Computed values

AlScCu2S4 (I-42m, No. 121) by r2SCAN → mean electron mass 1.14 m_e
Cs6OTe2 (P-3m1, No. 164) by PBEsol → mean electron mass 0.30 m_e
CdCu2GeS2Te2 (Fmm2, No. 42) by r2SCAN (remark: doubtful: the gap is so narrow that the bands may be inverted) → mean electron mass 0.08 m_e
AlB4N5 (I-4m2, No. 119) by HLE17 → mean electron mass 0.55 m_e